Calculated properties

[BLYP] BeZn₃TeS₃ [Cm] (remark: doubtful: it includes the strain energy of another functional's geometry): ΔHf = -0.76 eV/atom
[r²SCAN] Bi₂Se₂Te [Immm]: ΔHf = -0.29 eV/atom [expt.: Bi2Se2Te (R-3m): formation enthalpy -128 kJ/mol]
[PET-OMAD-S (machine-learned potential)] MgZnSi [F4̄3m]: ΔHf = -0.01 eV/atom
[SCAN] LaTaNbPt₂ [I4̄m2] (remark: doubtful: it includes the strain energy of another functional's geometry): ΔHf = -0.69 eV/atom